Computed values

Rh$_3$IrAl$_4$ (P4/mmm) (+2% biaxial strain in the (110) plane) was studied in hybrid DFT (HSE06), where its N(E) within ~0.2 eV of E$_F$ equals 0.174 states/eV per atom, its energy relative to the unstrained structure equals 13.34 meV/atom and its avg. in-plane stress (+ = tension) equals 7.718 GPa.
CdHgZn$_2$S$_4$ (I-42m) was studied in DFT-PBEsol, where its E$_f$ equals -0.61 eV per atom.
Within DFT (r2SCAN), Bi$_3$AlO (Pm-3m) is found to have a cell volume per atom of 24.0 Å3/atom.
Within DFT-PBEsol, D019 WCo3 (P63/mmc) (+2.4% biaxial strain in the (0001) plane, other dimensions held) (remark: doubtful) is found to have an energy relative to the unstrained structure of 27.39 meV/atom.
Within PET-MAD-S 1.6 (machine-learned potential), Hf$_4$ZrN$_4$ (I4/m) is found to have a B$_0$ of 210 GPa.
KNbO$_3$ (Pm-3m) was studied in HSE06+BSE, where its median of the optical transition energies equals 5.264 eV.
Ag2Cl6Ir (R-3, no. 148) was studied in DFT (LDA), where its C$_{33}$ equals 37.01 GPa, its C$_{44}$ equals 14.11 GPa and its Poisson's ratio (Hill) equals 0.331.
Within MS1, RbIBr$_2$ (R-3m) (+1.2% uniaxial strain along [0001]) is found to have a calculated minimum vertical band gap of 2.614 eV.
Within PET-OMat-S (machine-learned potential), Ti$_3$Mo$_5$ (P4/mmm) is found to have a C$_{11}$ of 273.7 GPa, a C$_{12}$ of 133.3 GPa, a C$_{13}$ of 137.9 GPa, a C$_{33}$ of 251.1 GPa and a C$_{44}$ of -13.76 GPa.
Li$_3$NbO$_4$ (I-43m) was studied in r2SCAN+SOC, where its calculated minimum vertical band gap equals 4.473 eV.
Within v2-sregTM, AgMnS$_2$ (P6$_3$/mmc) (on the lattice of AgNiS2) (remark: doubtful) is found to have a N(E) within ~0.2 eV of E$_F$ of 0.385 states/eV per atom.
Within TASK, XeF$_4$ (I4/m) (remark: doubtful) is found to have an average electron effective mass of 3.17 m₀.
Ti$_3$NbC$_2$N$_2$ (R3m) was studied in DFT-PBEsol, where its cell volume per atom equals 9.9 Å3/atom.
Within rVV10, RhCo$_3$ (P-6m2) is found to have a calculated energy gap of 0.00 eV.
Within PET-OMAD-S (machine-learned potential), Rb$_2$ZnGeSe$_4$ (P4$_2$/mcm) is found to have a transverse sound velocity v$_t$ of the polycrystalline aggregate of 1.544 km s⁻¹ and an elastic-constant Debye temperature T$_D$ of 173.1 K.
Within DFT (LDA), SrRuTeO$_6$ (P312) (-1.5% biaxial strain in the (0001) plane) is found to have a maximum local spin moment of 1.397 μ_B.
vacancy-ordered double perovskite Cs$_2$HfBr$_6$ (on the lattice of Cs2PoBr6) was studied in DFT (r2SCAN), where its average nearest-neighbour interatomic distance equals 2.917 angstrom and its ⟨d$_{NN}$⟩ (Hf site, 6-fold coordination) equals 2.623 angstrom.
Rh$_6$AgCu (C2/m) was studied in hybrid DFT (HSE06), where its cell volume per atom equals 13.7 Å3/atom.
Within HLE16, half-Heusler TiNiGe (F-43m) (+2.4% uniaxial strain along [111]) is found to have a calculated energy gap of 0.39 eV.
C$_6$H$_{12}$As$_2$O$_8$ (P-1) was studied in MS1 (remark: doubtful: it includes the strain energy of another functional's geometry), where its E$_f$ equals -0.59 eV per atom.
Ca3Mg (Cmcm) was studied in DFT (r2SCAN), where its ρ equals 1.567 g cm⁻³, its average nearest-neighbour interatomic distance equals 3.430 angstrom, its a equals 4.047 angstrom, its unit-cell edge length b equals 14.06 angstrom, its lattice constant c equals 10.76 angstrom and its ⟨d$_{NN}$⟩ (Mg site, 8-fold coordination) equals 3.459 angstrom.
Within DFT-PBEsol, BaSrCu3O5 (Pm) is found to have a N(E) within ~0.4 eV of E$_F$ of 0.276 states/eV per atom.
SrPtPb (P2$_1$3) (+3% biaxial strain in the (001) plane) was studied in PET-OMAD-S (machine-learned potential), where its energy relative to the unstrained structure equals 11.19 meV/atom and its avg. in-plane stress (+ = tension) equals 1.896 GPa.
MnAu$_4$CuGa$_2$ (P4/mmm) was studied in SCAN (remark: not the ground state), where its N(E) within ~0.2 eV of E$_F$ equals 0.285 states/eV per atom, its spin polarization near E$_F$ equals -4.99 % and its maximum local spin moment equals 4.043 μ_B.